Within r²SCAN+rVV10 with HSE06 band edges, single-layer antimonene contacted by titanium carbide (100) (remark: this method failed a lab check: a barrier's change between two contacts, against spectra) is found to have an electron barrier of 0.840 eV and a hole barrier of 0.629 eV.
the body-centered cubic tungsten(100)/B1 magnesium oxide (100) contact was studied in r²SCAN+rVV10 with HSE06 band edges (remark: this method failed a lab check: a barrier's change between two metals on one substrate), where its electron barrier equals 2.37 eV and its hole barrier equals 4.32 eV.
Within r²SCAN+rVV10 with HSE06 band edges, the inverse perovskite Ti3InN(111)/hexagonal aluminum nitride (0001)A contact, coincidence cell 2 (remark: this method failed a lab check: a barrier's change between two metals on one substrate) is found to have an electron barrier of 2.24 eV and a hole barrier of 3.40 eV.
P63/mmc Ti(0001) on P3121 BaZnO2(0001) was studied in r²SCAN+rVV10 with HSE06 band edges (remark: this method failed a lab check: a barrier's change between two metals on one substrate), where its electron barrier equals 0.245 eV and its hole barrier equals 3.74 eV.
the hexagonal LaGa2(0001)/hexagonal aluminum nitride (11-20) contact was studied in r²SCAN+rVV10 with HSE06 band edges (remark: this method failed a lab check: a barrier's change between two metals on one substrate), where its electron barrier equals 2.64 eV and its hole barrier equals 3.00 eV.
Fm-3m LaBi(100) on P42/mnm MgSb2O6(100) was studied in r²SCAN+rVV10 with HSE06 band edges (remark: this method failed a lab check: a barrier's change between two metals on one substrate), where its electron barrier equals -0.00242 eV and its hole barrier equals 3.27 eV.
Within r²SCAN with HSE06 band edges, the antimony/Cd2SeTe(001) contact (remark: this method failed a lab check: a barrier's change between two contacts on one III–V crystal; this method failed a lab check: a barrier's change between two nitrides or other such compounds on Si or Ge) is found to have an electron barrier of 0.408 eV and a hole barrier of 0.688 eV.
Within r²SCAN+rVV10 with HSE06 band edges, the trigonal platinum diselenide (0001)/monoclinic hafnium oxide (10-1) contact (remark: this method failed a lab check: a barrier's change between two metals on one substrate) is found to have an electron barrier of 3.34 eV and a hole barrier of 2.33 eV.
Within r²SCAN+rVV10 with HSE06 band edges, Ru(0001) on ZrSiO4(100) (zircon structure) is found to have an electron barrier of 2.31 eV.
Within r²SCAN with HSE06 band edges, the tantalum diboride/cadmium selenide (000-1) contact (remark: this method failed a lab check: a barrier's change between two contacts on one III–V crystal; this method failed a lab check: a barrier's change between two nitrides or other such compounds on Si or Ge) is found to have an electron barrier of 0.493 eV and a hole barrier of 0.922 eV.
Within r²SCAN+rVV10 with HSE06 band edges, single-layer WSSe (Se side down) contacted by cobalt(10-10) (remark: this method failed a lab check: a barrier's change between two contacts, against spectra) is found to have an electron barrier of 0.850 eV and a hole barrier of 1.08 eV.
the magnesium/gallium phosphide (110) contact was studied in r²SCAN with HSE06 band edges (remark: this method failed a lab check: a barrier's change between two contacts on one III–V crystal; this method failed a lab check: a barrier's change between two nitrides or other such compounds on Si or Ge), where its electron barrier equals 1.23 eV and its hole barrier equals 1.01 eV. Experimentally, Mg on GaP has a Schottky barrier for electrons of 1.04 eV (300 K, n-type, highest reported value).